First-principles data

Formula	Case	Functional	Remark	Isotropic part of the ¹¹⁵In hyperfine tensor [MHz]	¹¹⁵In hyperfine coupling tensor principal component (smallest in magnitude) [MHz]	Principal hyperfine parameter Aii of ¹¹⁵In (second largest in magnitude) [MHz]	Largest-magnitude principal value of the ¹¹⁵In hyperfine tensor [MHz]
InGaZnO4 in the amorphous phase	In atom (neighbours O at 2.11, 2.11, 2.14, 2.17 and 2.20 Å; nearest metal Ga at 3.07 Å; 4.45 Å from the defect) at an O vacancy (charge +1; the missing O was bonded to 1 In, 1 Ga and 1 Zn; nearest metals Zn at 1.9 Å, Ga at 2.0 Å, In at 2.6 Å, Ga at 2.6 Å and In at 2.9 Å)	HSE06 on r²SCAN geometries	not checked against measurements; a learned potential made the glass; it may ionize in a larger cell; this method's Ga and In couplings were 30 to 70% too small in two measured radicals; the isotropic part lacks core polarization; this form is never the stable one in HSE06	98.0	95.0	96.0	103